the aqueous conversion of [Hf(C7H4O3)(OH)2(H2O)3] (distorted capped trigonal prismatic, singlet, ligand bound by 1 carboxyl O and 1 phenolic O) to [Hf(C7H5O3)(OH)3(H2O)] (octahedral, singlet, ligand bound by 2 carboxyl O, protonated at phenolic O) (balanced by liquid water; ligand, in any protonation state: salicylate) was studied in PBE0-D3(BJ)/SMD//B3LYP-D4 with no outer waters (remark: not checked against measurements), where its ΔG° at 25 °C equals -6.8 kJ/mol.

the aqueous conversion of [Ga(C6H15NO3)(H2O)5]³⁺ (octahedral, singlet, ligand bound by 1 alcohol O, protonated at alcohol O ×2 and amine N) to [Ga(C6H16NO3)(OH)(H2O)4]³⁺ (octahedral, singlet, ligand bound by 1 alcohol OH, protonated at alcohol O ×2, amine N and coordinated alcohol O) (balanced by liquid water; ligand, in any protonation state: triethanolamine) was studied in LC-ωPBE-D3(BJ)/SMD//B3LYP-D4 with no outer waters (remark: not checked against measurements), where its ΔG° at 25 °C equals 13.0 kJ/mol.

Within PBE0-D3(BJ)/SMD//B3LYP-D4 with no outer waters, the aqueous conversion of [Zn(C10H8N2)(H2O)4]²⁺ (octahedral, singlet, ligand bound by 2 ring N) to [Zn(C10H8N2)(H2O)3]²⁺ (trigonal bipyramidal, singlet, ligand bound by 2 ring N) (balanced by liquid water; ligand, in any protonation state: 2,2′-bipyridine) (remark: not checked against measurements) is found to have a ΔG° at 25 °C of 3.5 kJ/mol.

Within LC-ωPBE-D3(BJ)/SMD//B3LYP-D4 with no outer waters, the aqueous conversion of [Hg(C3H2O4)2(H2O)]²⁻ (distorted seesaw, singlet, ligand bound by 3 carboxyl O) to [Hg(C3H2O4)2]²⁻ (tetrahedral, singlet, ligand bound by 4 carboxyl O) (balanced by liquid water; ligand, in any protonation state: malonate) (remark: not checked against measurements) is found to have a ΔG° at 25 °C of -2.9 kJ/mol.

the aqueous conversion of [Cd(C2H3O2)2(H2O)3] (distorted octahedral, singlet, ligand bound by 3 carboxyl O) to [Cd(C2H3O2)2(H2O)2] (octahedral, singlet, ligand bound by 4 carboxyl O) (balanced by liquid water; ligand, in any protonation state: acetate) was studied in r²SCAN-D4/SMD//B3LYP-D4 with no outer waters (remark: not checked against measurements), where its ΔG° at 25 °C equals -0.6 kJ/mol.

Within ωB97M-V/SMD//B3LYP-D4 with 12 explicit outer waters and a learned potential's vibrations, the aqueous conversion of [Zr(C3H2O4)2(OH)(H2O)2]⁻ (pentagonal bipyramidal, singlet, ligand bound by 4 carboxyl O) to [Zr(C3H2O4)2(OH)(H2O)]⁻ (octahedral, singlet, ligand bound by 4 carboxyl O) (balanced by liquid water; ligand, in any protonation state: malonate) (remark: not checked against measurements; unsure by about 10 kJ/mol) is found to have a ΔG° at 25 °C of 24.0 kJ/mol.

the aqueous conversion of [Cr(C2H8N2)2(H2O)2]³⁺ (octahedral, quartet, ligand bound by 4 amine N) to [Cr(C2H8N2)(C2H9N2)(OH)(H2O)2]³⁺ (octahedral, quartet, ligand bound by 3 amine N, protonated at amine N) (balanced by liquid water; ligand, in any protonation state: ethylenediamine) was studied in LC-ωPBE-D3(BJ)/SMD//B3LYP-D4 with no outer waters (remark: not checked against measurements), where its ΔG° at 25 °C equals 20.4 kJ/mol.

the aqueous conversion of [Ti(H2PO4)(H3PO4)(OH)(H2O)3]²⁺ (octahedral, singlet, ligand bound by 2 phosphoryl O, protonated at phosphoryl O ×5) to [Ti(H3PO4)2(OH)2(H2O)2]²⁺ (octahedral, singlet, ligand bound by 2 phosphoryl O, protonated at phosphoryl O ×6) (balanced by liquid water; ligand, in any protonation state: phosphate) was studied in LC-ωPBE-D3(BJ)/SMD//B3LYP-D4 with no outer waters (remark: not checked against measurements), where its ΔG° at 25 °C equals 16.7 kJ/mol.

Within PBE0-D3(BJ)/SMD//B3LYP-D4 with no outer waters, the aqueous conversion of [Mn(C2H7O7P2)(H2O)4]⁺ (octahedral, sextet, ligand bound by 2 phosphoryl O, protonated at alcohol O and phosphoryl O ×3) to [Mn(C2H7O7P2)(H2O)3]⁺ (octahedral, sextet, ligand bound by 1 alcohol OH and 2 phosphoryl O, protonated at coordinated alcohol O and phosphoryl O ×3) (balanced by liquid water; ligand, in any protonation state: 1-hydroxyethane-1,1-diphosphonate) (remark: not checked against measurements) is found to have a ΔG° at 25 °C of 6.7 kJ/mol.

Within PBE0-D3(BJ)/SMD//B3LYP-D4 with no outer waters, the aqueous conversion of [Zr(C2H4NO2)(C2H5NO2)(OH)(H2O)3]²⁺ (pentagonal bipyramidal, singlet, ligand bound by 1 amine N and 2 carboxyl O, protonated at amine N) to [Zr(C2H5NO2)2(OH)2(H2O)2]²⁺ (pentagonal bipyramidal, singlet, ligand bound by 3 carboxyl O, protonated at amine N ×2) (balanced by liquid water; ligand, in any protonation state: glycinate) (remark: not checked against measurements) is found to have a ΔG° at 25 °C of 0.9 kJ/mol.

the aqueous conversion of [Ru(H2PO4)2(OH)(H2O)3] (octahedral, doublet, ligand bound by 2 phosphoryl O, protonated at phosphoryl O ×4) to [Ru(HPO4)(H2PO4)(H2O)3] (octahedral, doublet, ligand bound by 3 phosphoryl O, protonated at phosphoryl O ×3) (balanced by liquid water; ligand, in any protonation state: phosphate) was studied in ωB97M-V/SMD//B3LYP-D4 with no outer waters (remark: not checked against measurements), where its ΔG° at 25 °C equals 15.2 kJ/mol.

the aqueous conversion of [Mg(C10H12N2O8)(H2O)]²⁻ (distorted octahedral, singlet, ligand bound by 2 amine N and 3 carboxyl O) to [Mg(C10H12N2O8)]²⁻ (octahedral, singlet, ligand bound by 2 amine N and 4 carboxyl O) (balanced by liquid water; ligand, in any protonation state: ethylenediaminetetraacetate) was studied in PBE0-D3(BJ)/SMD//B3LYP-D4 with no outer waters (remark: not checked against measurements), where its ΔG° at 25 °C equals -11.9 kJ/mol.

Within r²SCAN-D4/SMD//B3LYP-D4 with no outer waters, the aqueous conversion of [Ce(C6H5O7)(OH)(H2O)4]⁻ (distorted dodecahedral, doublet, ligand bound by 1 alcohol OH and 2 carboxyl O, protonated at coordinated alcohol O) to [Ce(C6H5O7)(OH)(H2O)2]⁻ (octahedral, doublet, ligand bound by 1 alcohol OH and 2 carboxyl O, protonated at coordinated alcohol O) (balanced by liquid water; ligand, in any protonation state: citrate) (remark: not checked against measurements; Ce's f orbital was held fixed, which can move it by several kJ/mol) is found to have a ΔG° at 25 °C of 4.0 kJ/mol.

Within r²SCAN-D4/SMD//B3LYP-D4 with no outer waters, the aqueous conversion of [Sb(C2H3O2)2(OH)(H2O)] (seesaw, singlet, ligand bound by 2 carboxyl O) to [Sb(C2H3O2)2(OH)] (seesaw, singlet, ligand bound by 3 carboxyl O) (balanced by liquid water; ligand, in any protonation state: acetate) (remark: not checked against measurements) is found to have a ΔG° at 25 °C of -14.9 kJ/mol.

Within LC-ωPBE-D3(BJ)/SMD//B3LYP-D4 with no outer waters, the aqueous conversion of [Hg(C2H7NO)(OH)]⁺ (distorted T-shaped, singlet, ligand bound by 1 alcohol OH and 1 amine N, protonated at coordinated alcohol O) to [Hg(C2H7NO)(OH)(H2O)]⁺ (T-shaped, singlet, ligand bound by 1 amine N, protonated at alcohol O) (balanced by liquid water; ligand, in any protonation state: ethanolamine) (remark: not checked against measurements) is found to have a ΔG° at 25 °C of 15.2 kJ/mol.

Within r²SCAN-D4/SMD//B3LYP-D4 with no outer waters, the aqueous conversion of [Mn(C6H5O7)(H2O)3] (octahedral, quintet, ligand bound by 1 alcohol O and 2 carboxyl O, protonated at carboxyl O) to [Mn(C6H5O7)(H2O)2] (square pyramidal, quintet, ligand bound by 1 alcohol O and 2 carboxyl O, protonated at carboxyl O) (balanced by liquid water; ligand, in any protonation state: citrate) (remark: not checked against measurements) is found to have a ΔG° at 25 °C of 15.7 kJ/mol.